Calculated properties

electron-induced heterolysis of gas-phase Cr(C6H6) into the Cr anion and the C6H6 cation
functional: CCSD(T)//ωB97X-D3(BJ)
remark: not checked against measurements
thermodynamic energy threshold E_thr at 0 K: 8.91 eV

Si2Cl6* dissociation to SiCl2SiCl3* + Cl* over Br-precovered (8.8 nm⁻²), Si-terminated C54-TiSi2(111), supercell area of 1.36 nm²
functional: r2SCAN+rVV10//rev-vdW-DF2
remark: the same calculation in rev-vdW-DF2 missed its lab check on clean surfaces' barriers; the layer has a lower arrangement that the search missed; the barrier may be too high, as the path starts above the reactants' lowest state; the surface itself rearranges; counts from the reactant's rearranged layer; the top may be too high, as its layer is in a higher form than the reactant's; the search may have missed a lower arrangement of the layer; may include a further rebuilding of the surface; the layer is metastable; the barrier may be too low, as DFT didn't follow the whole path
apparent activation energy relative to the gas-phase reactant: 3.01 eV

reaction C2* → 2 C* on Al/Co-terminated CoAl(110) precovered with 3.3 I per nm², supercell area of 0.91 nm²
functional: rev-vdW-DF2
remark: the barrier may be too high, as the path starts above the reactants' lowest state; the saddle has no imaginary mode on a rigid slab; the surface itself rearranges
r‡(C–C), breaking bond: 1.97 Å
zero-point energy contribution to the forward activation barrier: -0.03 eV

tetragonal SrTiO3 [I4/mcm], Co on Ti's site, net spin 3 μB at charge 0 and 4 μB at charge -1, in a metastable form at charge 0
functional: DD-r2SCAN
remark: depends on the cell's size; may include a distortion of the host itself; from an extrapolated curve; such barriers missed their lab check, and real ones can be far lower
E_b (Marcus), electron capture, q = 0: 0.61 eV
height of the crossing point above the initial-state minimum in the configuration coordinate diagram, hole capture at q = -1: 0.03 eV
E_b (Marcus), hole capture, q = -1: 0.04 eV

boron phosphide [F-43m, #216], Cu interstitial at the P-core 30° Shockley partial dislocation, Burgers vector 1/6⟨112⟩, line along ⟨110⟩, glide plane (111), core structure: glide set, with its core atoms paired along the line, one defect per 12.8 Å of line
functional: HSE06 on r2SCAN geometries
remark: the same calculation in r2SCAN missed its lab check in Si; includes the potential of a charged line, which depends on the cell
binding energy to the dislocation (positive = attractive) at a Fermi level 0.16 eV above the VBM: 1.04 eV
binding energy to the dislocation (positive = attractive) at a Fermi level 1.68 eV above the VBM: 2.83 eV

oxygen interstitial near the heterointerface of an amorphous HfO2 film on amorphous InGaZn4O7, in a-HfO2, 0.3 Å from interface 2, bonded to 1 O when q = +2 and to 1 Hf + 1 In + 1 Zn when q = -2
functional: HSE06
remark: one site in one model; its depth differs with its charge
net magnetic moment (spin only) in charge state +2: 2 Bohr magnetons
closest-neighbor bond length of the O atom, to another O, charge state +2: 1.194 Å
IAO charge on the oxygen atom (q = +2): 0.03 e
largest Hirshfeld-projected spin on any one atom, an O atom, charge state +2: 0.95 Bohr magnetons

amorphous ternary oxide containing gallium and zinc in a mole ratio of 2 to 1, O atom (bonded to 3 Ga and 1 Zn at 1.88 to 2.18 Å), pristine structure from quench run 5
functional: LAK on r2SCAN geometries
remark: such values missed their lab check; a learned potential made the glass
C_Q(¹⁷O): -2.55 MHz

amorphous indium gallium zinc oxide with an atomic ratio of In:Ga:Zn = 1:2:1, O atom (bonded to 1 In, 2 Ga and 1 Zn at 1.87 to 2.25 Å), pristine structure from quench run 6
functional: LAK on r2SCAN geometries
remark: such values missed their lab check; a learned potential made the glass
C_Q(¹⁷O): 1.63 MHz

amorphous ternary oxide containing indium and gallium in a mole ratio of 2 to 1, O atom (of a hydroxyl; neighbours In at 2.23 Å (which has 6 O), In at 2.26 Å (5 O); H at 0.971 Å; 0.97 Å from the defect) at interstitial H (charge +1; as a hydroxyl; nearest metals In at 2.6 Å, In at 2.6 Å, In at 2.8 Å, Ga at 2.8 Å and Ga at 3.0 Å)
functional: HSE06 on r2SCAN geometries
remark: such values missed their lab check; a learned potential made the glass; the sign means little, as η is near 1
C_Q(¹⁷O): 7.01 MHz
quadrupolar asymmetry parameter η_Q: 0.72

monoclinic gallium oxide, F–Li complex (F(O)–Li(Ga)), charge 0, spin 1/2, on the Ga site with 4 O at a mean 1.84 Å and the O site with 3 Ga at a mean 1.91 Å, about C1 symmetry, nucleus: Ga with 4 O at 1.83 to 1.86 Å, 3.33 Å from the atom with the most spin
functional: HSE06
⁶⁹Ga quadrupolar coupling constant C_Q: 16.0 MHz
electric field gradient asymmetry parameter: 0.89
Voronoi atomic spin population ρ: -0.002 electrons
PAW-sphere s spin population of the atom: -0.001 electrons
site-projected net spin of p character (PAW sphere): -0.001 electrons

α-cristobalite SiO2(101) surface with 4.9 single silanol groups per nm², Al atom (bonded to 2 C and 2 Cl) of intact adsorbed [AlMe2Cl]2, coverage 0.61 × 10¹⁴ cm⁻²
functional: r2SCAN+rVV10
remark: partly dissociated, with a bond stretched by over 18%
minimum bond distance r_min(Al–C): 1.94 Å
maximum Al–C bond length: 1.96 Å
minimum bond distance r_min(Al–Cl): 2.22 Å
maximum Al–Cl bond length: 2.32 Å
vertical distance above the highest heavy atom of the adsorbate-free surface: 2.7 Å

F on O's site in amorphous InGaZnO4, at an O site originally bonded to Ga at 1.84 Å, Ga at 1.88 Å, Zn at 2.03 Å, Fermi level at the conduction band minimum, against ½F2 and ½O2
functional: r2SCAN
remark: a learned potential made the glass; not checked against measurements; one site in one model; includes a lasting rearrangement of the glass
energy of formation for charge state +1: -1.00 eV

LiIr3 [Imm2, #44]
functional: r2SCAN+SOC
remark: not checked against measurements
ballistic conductance per unit area across the (001) plane: 0.739 ×10¹⁵ S/m²
ballistic conductance per unit area across the (100) plane: 1.10 ×10¹⁵ S/m²
ballistic conductance per unit area across the (010) plane: 0.634 ×10¹⁵ S/m²
ballistic conductance per unit area across the (110) plane: 1.08 ×10¹⁵ S/m²
ballistic conductance per unit area across the (101) plane: 1.02 ×10¹⁵ S/m²
ballistic conductance per unit area across the (011) plane: 0.745 ×10¹⁵ S/m²

one additional O atom incorporated in an amorphous W64B20N16 matrix, one model cell, bottleneck saddle of the easiest infinite path, saddle neighbours W 1.97/2.02/2.05/2.36 Å, ZPE not included
functional: r2SCAN
remark: not checked against measurements; for H in metallic glasses such barriers are mostly above the measured ones; a learned potential made the glass
activation energy for permeation per atom relative to triplet O2 gas: -0.22 eV
diffusion activation energy E_D: 2.15 eV

SiBrI3* on Si-terminated Mo5Si3(110)
functional: detailed balance with unit sticking on rev-vdW-DF2
remark: this method missed its lab check on binding energies
log10 k_des (s⁻¹) at 200 °C: -9.2
log10 k_des (s⁻¹) at 300 °C: -4.5
log10 k_des (s⁻¹) at 400 °C: -1.3

MgZnSe2 [P-4m2], interstitial P, an ordered alloy
functional: DD-RSH-CAM
remark: the guest may have taken a host atom's site
d_NN(P–Se) at q = +3: 2.27 Å